Calculated properties

| Crystal | Symmetry | System | Theory | Result | observed |
|---|---|---|---|---|---|
| zinc blende InP | - | - | PBE0 | theoretical bandgap energy 2.0 eV | band gap = 1.42 eV |
| ZrTaC2 | P4/mmm | - | PBE | average volume per atom 12 Å^3/atom | - |
| MoWO5 | I4mm | - | PET-OMat-S (machine-learned potential) | average volume per atom 19 Å^3/atom | - |
| CoPd | Pm-3m | - | rSCAN | theoretical bandgap energy 0.0 eV | Pd0.5Co0.5 (alloy): band gap = 0 eV (metallic, no gap) |
| GaPN2O | Cm | ε_biax = +3% in the (001) plane, all other strains zero | PBEsol | avg. NN distance rNN 1.667 Å; minimum distance from P to its nearest neighbors 1.572 Å; largest P–ligand distance in the first coordination shell 1.706 Å | - |
| TaRu2 | Fd-3m | - | PET-MAD-S 1.6 (machine-learned potential) | average volume per atom 15 Å^3/atom | - |
| Ga2AlN3 | Cc | ε_biax = -3% in the (001) plane, all other strains zero | vdW-DF-cx | conduction-band effective mass 0.23 m0 | - |
| zinc blende CdTe | F-43m | (001)-plane biaxial strain: +1.2% | SCAN | theoretical bandgap energy 0.9 eV | unstrained CdTe (zinc blende, F-43m): band gap = 1.5 eV |
| Ni2Ge | P63/mmc | +3% [0001] uniaxial strain | r2SCAN | near-Fermi-level density of states (DOS, window half-width ≈ 0.2 eV) 0.590 states/eV per atom | - |
| GeGa2Sb2Te7 | P3m1 | - | r2SCAN+rVV10 | a 4.150 Å; lattice constant c 23.58 Å; density 6.370 g cm⁻³; avg. NN distance rNN 2.890 Å | - |
| zinc-blende GaP | F-43m | +1.5% shear strain between [110] and [001] | PET-MAD-S 1.6 (machine-learned potential) | energy relative to the unstrained structure 0.896 meV per atom; τ_shear 0.952 GPa | - |
| ordered W0.5Mo0.5 | C2/m | - | PBEsol | average volume per atom 16 Å^3/atom | - |
| ZrMoN2 | P-6m2 | +2% biaxial strain in the (10-10) plane, other dimensions held | r2SCAN | near-Fermi-level density of states (DOS, window half-width ≈ 0.2 eV) 0.303 states/eV per atom; energy relative to the unstrained structure 16.72 meV per atom; mean in-plane stress σ∥ (positive = tensile) 12.08 GPa | - |
| IrCo2PtSi4 | Pm | constrained to the IrCo2NiSi4 lattice | PBEsol | near-Fermi-level density of states (DOS, window half-width ≈ 0.2 eV) 0.327 states/eV per atom | - |
| LaAl2BiO6 | R32 | constrained to the LaSc2BiO6 lattice | r2SCAN | theoretical bandgap energy 2.6 eV | - |
| Ge3Hf3N8 | R-3m | - | LAK | theoretical smallest direct gap 0.257 eV | - |